First-principles data

compound, symmetry, case, method, result
InGaAl5As7, Cm, "+2% uniaxial strain along [010], other dimensions held", vdW-DF-C09, calculated minimum vertical band gap 1.012 eV
orthorhombic HfSi3O8, "Immm, No. 71", -, MACE-MPA-0 (machine-learned potential), atomic volume 9.2 A^3/atom